- NiBiO4 [I41md]: HSE06 ΔH_f -0.78 eV per atom
- Tl4Ni7P6O24 [Cm]: r2SCAN+U+rVV10 shear modulus 50 GPa, elastic modulus 130 GPa
- V3Ba2O9 [P21]: HSE06 computed E_g (direct) 3.29 eV
- Li2BeGeSe4 [I-4]: TASK computed min. direct gap minus E_g (TASK mGGA) 0.47 eV
- MoNb2Hf (013) surface [Immm]: r2SCAN WF 3.71 eV
- Ta7LuO19 [P-6c2]: r2SCAN mean atomic volume 12.3 Å³/atom
- InBaO3 [Pm-3m]: r2SCAN mean atomic volume 15.1 Å³/atom
- AgAlSnTe4 [I-4]: derived from the RPA on the volume (on r2SCAN's orbitals) ρ_RPA 5.51 g cm⁻³